DFT results

PBEsol on rescaled r2SCAN geometries predicts that a freestanding (100) thin film (t = 1.23 nm) of cubic Ag [Fm$\bar{3}$m] (6 atomic layers) has a DOS at E$_{F}$ of 0.257 states/(eV atom).

optB88-vdW//rev-vdW-DF2 predicts that the reaction Ir(CO)2* → Ir(CO)* + CO* on Si-terminated IrSi(011) (axes b < a < c) (remark: this method puts whole depositions too far uphill) has an energy change of the surface reaction, each species adsorbed on its own of 0.49 eV.

r2SCAN + Landauer transport predicts that the fcc Ir(111) / 2 atomic planes of bcc Mo(110) / fcc Ir(111) junction (listed from the bottom up, matched at 15:14:15 surface cells, strained by up to 1.4%, each crystal's close-packed rows turned from the last one's by 11° then 11°, the two leads aligned) (remark: this method missed its lab check on sharp joins of pure metals; an idealized interface; a layer is distorted or partly rebuilt; a lower structure may exist) has an areal resistance of 1.55 fΩ m², a mean reflection coefficient for electrons of 74.6 % and a Landauer–Büttiker conductance per unit area of 0.4798 ×10¹⁵ S/m².

HSE06-D3(BJ)//r2SCAN+rVV10 gives the reaction O-H* + SiMe3(OMe) → O-SiMe2(OMe)* + CH4 (first ligand exchange) on amorphous SiO$_{2}$ with 4.1 OH groups per square nanometer (1.45 nm² cell) (remark: r2SCAN+rVV10 missed its lab check on barriers; a higher saddle may lie on the way; one patch of a glass that a learned potential made; the reference surface relaxed to a lower form) an E$_{a}$ (relative to the adsorbed state) of 1.93 eV, a transition state energy with respect to the isolated reactants of 0.82 eV, a reverse barrier from the adsorbed products of 2.73 eV and an overall kinetic barrier for reaction and desorption (largest cumulative climb between any state and a later one) of 1.93 eV.